compound, space group, case, method, remark, result
In4AsP3, P-43m, "interstitial Ti, an ordered alloy, with the pure elements as reservoirs", rev-vdW-DF2 with HSE06 band edges, a lower state may be missing; not checked against measurements, energy of defect formation with the Fermi level at the gap centre 1.07 eV; equilibrium charge state for a mid-gap Fermi level 3 e
one Fe atom on free-standing graphene with a hexavacancy (one ring removed), -, -, RPBE on r²SCAN+rVV10 geometries, the same calculation in r2SCAN+rVV10 missed its lab check, "binding strength at the deepest site, measured from the isolated atom (positive if bound) 6.14 eV; relative energy of the deepest site (zero: adatom on pristine sheet) -6.16 eV"
free-standing (001) slab of nonpolar orthorhombic (Pbcn) HfO2 with 6 cation layers, -, "indexed in a 4.9 × 5.7 × 5.2 Å basis, double-sided H2O adsorption, 1 per side per 28 Å² cell", PBEsol on r²SCAN+rVV10 geometries, not checked against measurements; sensitive to the arrangement of H, absolute value of the vacuum-level discontinuity across the film 0.01 eV
CH3C(N)NC(CH2)CHO* + O* → CH3C(N)NC(CH2)CO* + OH* on Cu(111), -, -, optB88-vdW//rev-vdW-DF2, not checked against measurements, "energy change of the surface reaction, each species adsorbed on its own -0.02 eV"
single H atom inserted into amorphous Pd78Cu6Si16, -, "averaged over cells, excluding ZPE", RPBE on rescaled r²SCAN geometries, "the same calculation in r2SCAN missed its lab check on diffusion barriers; a lowest site has an imaginary mode, so a lower one may exist; a learned potential made the glass", "solution energy E_s per dissolved atom at the energetically preferred site, from H2 gas -0.04 eV"
non-crystalline In–Ga–Zn oxide with [In]:[Ga]:[Zn] = 2:1:1, -, "O atom (bonded to 1 In and 2 Ga at 1.84 to 2.06 Å), defect-free, melt-quenched sample 3", r²SCAN, such values missed their lab check; a learned potential made the glass, electric quadrupole coupling constant C_Q of the O-17 nucleus 5.23 MHz; quadrupolar asymmetry parameter η_Q 0.33
Pca21-phase ZrO2 doped with 6.25% Al and 3.12% Ge (cation-site basis) and containing 1.56% compensating O vacancies (O-site basis), -, "unstressed, disorder represented by a single Zr29Al2GeO63 quasirandom cell", LDA, not checked against measurements; the polar phase is strongly distorted, one third of the trace of the optical dielectric tensor 5.34
solid Rh(C16H27)(C2H4)2 (C16H27 has SMILES Cc1c(C(C)C)c(C(C)C)[c-](C)c1C(C)C), -, "molecular crystal, space group P21/c, 4 formula units per primitive cell", rev-vdW-DF2, -, mean bond length ⟨d(Rh–C)⟩ 2.194 Å; closest intermolecular H···H contact 2.21 Å; shortest intermolecular carbon–hydrogen contact distance 2.89 Å; closest intermolecular C···C contact 3.66 Å